formula	space group	case	functional	result
Zr2CN	No. 166	-	DFT (PBE)	average DOS within approximately ±0.2 eV of the Fermi level 0.253 states/eV per atom; mean Fermi velocity ⟨vF⟩ 8.260 10⁵ m/s
intermetallic AuCdSn2	No. 187	-	r2SCAN+D3(BJ)	average DOS within approximately ±0.2 eV of the Fermi level 0.450 states/eV per atom
intermetallic TaMo2	No. 139	-	DFT-LDA	average DOS within approximately ±0.2 eV of the Fermi level 0.426 states/eV per atom; mean Fermi velocity ⟨vF⟩ 7.982 10⁵ m/s
intermetallic Cu2NiSn	No. 38	under biaxial strain of -1% in the (001) plane	DFT (PBE)	average DOS within approximately ±0.2 eV of the Fermi level 0.436 states/eV per atom